First-principles data

When NCS⁻ binding to [Ce(H2O)8]³⁺ in water (giving [Ce(NCS)(H2O)7]²⁺ + H2O) (ligand, in any protonation state: thiocyanate) is calculated with ωB97M-V/SMD//B3LYP-D4 with 12 explicit outer waters (remark: this method missed its lab check; the method's mean absolute error on like measurements is 2.5 log units), the log₁₀ K_bind (25 °C) is 1.4 and the standard free energy of reaction (ΔG°_r, 25 °C) is -8.2 kJ/mol.
We ran r²SCAN-D4/SMD//B3LYP-D4 with 12 explicit outer waters on the binding of Br⁻ to [Ca(H2O)8]²⁺ in water to give [CaBr(H2O)6]⁺ and 2 H2O (remark: the same calculation in ωB97M-V/SMD missed its lab check; the method's mean absolute error on like measurements is 2.9 log units; a species may have a lower form) and found that its log₁₀ K_bind (25 °C) is -2.4.